Calculated properties

Formula	Symmetry	Case	Method	Remark	Single-spin-channel residual resistivity ρ<sub>0</sub> (spin parallel to the initial magnetisation) [μΩ cm]	Single-spin-channel residual resistivity ρ<sub>0</sub> (spin antiparallel to the initial magnetisation) [μΩ cm]
CoSi	P213	randomly placed interstitial C atoms, 12.0 per 100 lattice sites, begun with parallel moments, atoms at rest, averaged over directions	LDA + Kubo-Greenwood on PBEsol geometries	not checked against measurements; unreliable and perhaps mostly an artifact, as the method gives even the perfect crystal a sizable resistivity; the host has few or slow carriers, so it may be off severalfold; the interstitials may not be on their most stable site; another site could change it twofold or more; the lattice partly rebuilt itself on relaxing; a cell changed shape, which a film might not allow; not fully relaxed	620	620